{"formula": "monoclinic Ag2Pd3Pt3", "sg": "C2/m", "xc": "HSE06", "N(E) within ~0.4 eV of EF [states/eV per atom]": 0.672, "frequency of the highest optical mode at Γ in the computed cell [cm-1]": 222.5}
{"formula": "LaZnN", "sg": "P42/mmc", "xc": "BEEF-vdW", "N(E) within ~0.2 eV of EF [states/eV per atom]": 0.569}
{"formula": "cubic MoNi4Pd", "sg": "F-43m", "xc": "HSE06", "remark": "without LO-TO splitting", "highest Γ-point phonon frequency [cm-1]": 439}
{"formula": "triclinic BaGa4O10Pb3", "sg": "P1", "xc": "SevenNet-0 (machine-learned potential)", "Hill-averaged shear modulus GH [GPa]": 23.22, "Young's modulus (Voigt–Reuss–Hill average) [GPa]": 61.05, "Voigt-Reuss-Hill Poisson ratio ν_VRH": 0.315, "polycrystalline longitudinal elastic wave velocity vl [km/s]": 3.563, "transverse sound velocity vt of the polycrystalline aggregate [km/s]": 1.854, "elastic Debye temperature θD [K]": 243.3}